DFT results

Crystal, System, Method, Remark, Lowest principal static permittivity, Middle principal static permittivity, Highest principal static permittivity
rutile TiO2 with 1 Ba for Ti and 1 O vacancy in 8 formula units, "lowest arrangement found, stress-free, space group Cm, the ideal rutile cell's axes a ≤ b, single domain at 0 K and fixed strain", r2SCAN+rVV10 with PBEsol's Born charges and ε∞, this method missed its lab check; the rutile cell is partly reconstructed; undoped rutile TiO2 comes out much too soft, 11.9, 28.6, 36.9